Compound; Symmetry; Functional; RI (long-wavelength limit); Clamped-ion dielectric permittivity ε(∞); Refractive index at 589 nm; Long-wavelength Δn; 589 nm birefringence; Abbe number
Na2PoO6H4; C2/c, no. 15; r2SCAN+rVV10 shifted to the HSE06 gap; 1.76; 3.10; 1.81; 0.048; 0.056; 20